[DFT-HSE06] rutile SnO2 (space group P42/mnm), Sc on Sn's site, charge +1, spin 1, about C2v symmetry, nucleus: Sn with 6 O at 2.06 to 2.08 Å, 3.61 Å from the atom with the most spin, mean of 4 alike (remark: the isotropic part lacks core polarization): isotropic ¹¹⁹Sn hyperfine coupling constant A_iso = 11.9 MHz, anisotropic ¹¹⁹Sn hyperfine coupling constant b (A∥ = a + 2b) = -0.63 MHz